First-principles data

formula  space group  system  functional  work function [eV]
C2 Ge1 Si5  P3m1  (112̄0) facet, t_film = 5.0 Å  mBEEF  5.4
indium bismuthide  Pmmn  (010) facet, t_film = 14.1 Å  vdW-DF-cx  4.0
Ni5 Rh4  I4/mmm  (100) facet, t_film = 3.9 Å  DFT (PBEsol)  4.5
Au1 Fe1 Sb4  P2/m  (110) facet, t_film = 12.5 Å  DFT (PBEsol)  4.6
Al1 Ni2 V1  P4/mmm  (110) facet, t_film = 3.7 Å  DFT-LDA  4.6
Ag1 Pd8 Zn2  Immm  (010) facet, t_film = 10.3 Å  HSE06 hybrid DFT  4.9
Co1 Pt2 Zr1  I4/mmm  (100) facet, t_film = 7.8 Å  DFT (PBEsol)  4.4
Y3Ag2In  P4/mmm  (110) surface, 7.6 Å film  DFT (PBEsol)  3.5
Co1 Ru1 Y2  -  (110) slab, thickness ≈ 7 Å, Fe substituted for the outermost Co  r2SCAN meta-GGA  3.8
Al4 Au3 Ca2 Si2  Cmmm  (110) facet, t_film = 8.1 Å  MS0  4.1
iridium monoboride  P6̄m2  (112̄0) facet, t_film = 4.5 Å  HSE06 hybrid DFT  5.5
Co1 Fe1 Ni3  Cmcm  (001) facet, t_film = 6.9 Å  BEEF-vdW  4.8